orthorhombic FeBiI (space group Pmn2$_1$) by PET-OMat-S (machine-learned potential) -> wavenumber of the lowest-lying optical phonon at the Brillouin zone centre (negative if imaginary) 66.03 cm-1
monoclinic ZnSiO$_3$ (space group C2/m) by rigid-ion Morse (force field) (remark: doubtful: it relaxed to a cell whose proportions differ from the given one's by over 8%) -> wavenumber of the lowest-lying optical phonon at the Brillouin zone centre (negative if imaginary) 101.8 cm-1
monoclinic Ti$_2$Sn$_3$S$_{10}$ (space group C2/m) by MACE-MPA-0+D3(BJ) (machine-learned potential) -> wavenumber of the lowest-lying optical phonon at the Brillouin zone centre (negative if imaginary) 55.76 cm-1
YCuCoP2 (space group I-4m2) by MACE-MPA-0 (machine-learned potential) -> wavenumber of the lowest-lying optical phonon at the Brillouin zone centre (negative if imaginary) 78.31 cm-1